r²SCAN+rVV10 predicts that BiIn3Se (P2_1/m, no. 11) has a net spin moment of 0.00 Bohr magnetons per atom. r2SCAN meta-GGA gives a (105) slab of Pd2Fe3 (I4/mmm, no. 139) a surface energy per unit area of 1.84 J/m2. r2SCAN meta-GGA gives AgAlTeS (Cc) a V/N of 25.6 Å³/atom. r²SCAN for the defects, against the other code's G0W0 band edges gives Ti7SiO16 (Pc, no. 7) a p-type pinning level above the G0W0 valence band edge of 1.86 eV and an n-type Fermi-level limit below the G₀W₀ conduction band edge of -0.29 eV. an optimally tuned hybrid (PBE-based, with a spin-orbit correction) predicts that Ba2Zn(PO4)2 (P21/c) has an offset of the lowest direct gap above the band gap, calculated with the optimally tuned hybrid of 0.00 eV. r2SCAN meta-GGA predicts that Os13Mn3 (Amm2, no. 38) has an average energy of a set of vacancies of 2.61 eV. the study of a defect in HSE06 (with r²SCAN's lattice and size correction) predicts that the Ti_P defect in Cu2P7 (C2/m, no. 12) has an EA − E_VBM of the defect (HSE06) of 0.84 eV and a deepest defect energy level above the VBM or below the CBM, whichever is closer (DFT-HSE06) of 0.52 eV. HSEsol predicts that In8Ag8Te7Se8I (C2, no. 5) has a net spin moment of 0.00 Bohr magnetons per atom. r²SCAN for the defects, against the other code's G0W0 band edges predicts that ZnSr2Ge2O7 (P-42_1m, no. 113) has a p-type pinning level above the G0W0 valence band edge of 2.58 eV and an n-type Fermi-level limit below the G₀W₀ conduction band edge of 0.57 eV. DD-r²SCANH with spin-orbit coupling predicts that KCuZrS3 (Cmcm) has a minimum direct energy gap less the fundamental gap with the dielectric-dependent hybrid DD-r²SCANH of 0.03 eV. an optimally tuned hybrid (PBE-based, with a spin-orbit correction) predicts that ordered Mg0.5Cd0.5Te0.75Se0.25 (P-4m2, no. 115) has an offset of the lowest direct gap above the band gap, calculated with the optimally tuned hybrid of 0.00 eV. r²SCAN+rVV10 gives a (100) slab of orthorhombic lanthanum lutetium oxide a surface energy per unit area of 1.38 J/m2. r2SCAN meta-GGA gives the Cl_i defect in GdBaO2 (R-3m, no. 166) (remark: with one O atom pushed out of its site, with the framework broken) a binding energy of a single interstitial Cl atom of 0.73 eV. r2SCAN meta-GGA predicts that the (100) surface of CaBe8Cd7Ge16P32 (I-4) has a surface energy per unit area of 1.40 J/m2. r2SCAN meta-GGA gives Hf4S (P2/c) an elongation of the Wulff shape of 1.04, a flatness of the crystal's equilibrium form of 1.08, a surface area fraction of the dominant form on the equilibrium crystal shape of 34.6 %, an average surface energy γ_avg of the Wulff particle of 1.57 J/m2, an E_form (5 nm NP) of -0.355 eV per atom and a sphericity of the Wulff shape of 0.91. r2SCAN meta-GGA predicts that the (021) surface of MgPdZn (Cmcm) has an E_vac − EF of 3.88 eV.